Within DFT (PBEsol), HgN₂ (#12) is found to have a hole mass (harmonic mean over directions) of 0.499 m_e. HfSn₄S₇Se₃ (#156) was studied in SOGGA, where its hole mass (harmonic mean over directions) equals 0.326 m_e. C7H3F2N (P21/m) (at 4 GPa) was studied in r²SCAN+D3(BJ) (remark: doubtful), where its hole mass (harmonic mean over directions) equals 2.205 m_e. CsKTeF6 (P312) was studied in r2SCAN meta-GGA (remark: doubtful: two programs disagree under PBEsol), where its hole mass (harmonic mean over directions) equals 4.670 m_e. Within rVV10, C₆H₁₀Br₂N₂Pt (#14) is found to have a hole mass (harmonic mean over directions) of 4.662 m_e. NiAg₂Mn₂O₆ (#146) was studied in AM05, where its hole mass (harmonic mean over directions) equals 5.615 m_e and its largest spin moment on one atom equals 2.602 μB. Within r2SCAN meta-GGA, MgCdHg₄S₆ (#8) (uniaxially strained by -0.8% along [100]) is found to have a hole mass (harmonic mean over directions) of 0.290 m_e, an energy relative to the unstrained cell of 0.248 meV/atom and a uniaxial stress, positive in tension of -0.355 GPa. BaGa2B2O7 (Cmcm) was studied in DFT-LDA (remark: doubtful), where its hole mass (harmonic mean over directions) equals 2.291 m_e. tetragonal CHN (#107) (at 3 gigapascals) was studied in r²SCAN+D3(BJ) (remark: doubtful), where its hole mass (harmonic mean over directions) equals 1.977 m_e. Mg₂AgBr₅ (#63) was studied in vdW-DF2 (remark: doubtful), where its hole mass (harmonic mean over directions) equals 1.640 m_e. Within DFT-LDA, ZnSiPBi (#9) is found to have a hole mass (harmonic mean over directions) of 0.108 m_e. Within r²SCAN+rVV10, GeSbF₅ (#1) (remark: doubtful) is found to have a hole mass (harmonic mean over directions) of 4.938 m_e. Within DFT (PBEsol), Ba₂PbTiO₆ (#225) (ε_biax = +3% in the (001) plane) (remark: doubtful) is found to have a hole mass (harmonic mean over directions) of 1.211 m_e. AgAu₃Al₄O₈ (#166) was studied in DFT (PBEsol), where its hole mass (harmonic mean over directions) equals 0.379 m_e, its shear modulus (Hill average) equals 74.92 GPa, its Young's modulus (Hill average) equals 198.0 GPa, its elastic constant C11 equals 312.6 GPa and its elastic constant C12 equals 96.04 GPa. Within DFT (PBEsol), ScAl₃BN₅ (#8) (with the lattice vectors of GaAl₃BN₅) is found to have a hole mass (harmonic mean over directions) of 1.757 m_e. Within rVV10, C₁₇H₂₂B₁₀ (#2) (at 1 gigapascals) (remark: doubtful) is found to have a hole mass (harmonic mean over directions) of 3.335 m_e. Within r²SCAN+rVV10+SOC, C₁₄H₂₄Sn₂ (#12) (remark: doubtful) is found to have a hole mass (harmonic mean over directions) of 2.880 m_e. Within r²SCAN+D3(BJ), C₃H₅NS₂ (#2) is found to have a hole mass (harmonic mean over directions) of 1.270 m_e. KHgN₃O₆ (#146) was studied in DFT-LDA (remark: doubtful), where its hole mass (harmonic mean over directions) equals 1.413 m_e. C₁₈H₈N₄O₂ (#12) (at 2 gigapascals) was studied in HSE06+D3 (remark: doubtful), where its hole mass (harmonic mean over directions) equals 1.660 m_e. BAsH₅Br (#36) was studied in HSE06+D3 (remark: doubtful), where its hole mass (harmonic mean over directions) equals 2.696 m_e. Cs2Li2NiPdSe4 (Pmm2) was studied in AM05+U, where its hole mass (harmonic mean over directions) equals 0.961 m_e. Within mBJ, In₂Ti₂O₇ (#12) (remark: doubtful) is found to have a hole mass (harmonic mean over directions) of 2.019 m_e. MgGe₅O₆ (#99) (at 3 gigapascals) was studied in r²SCAN+rVV10, where its hole mass (harmonic mean over directions) equals 1.175 m_e.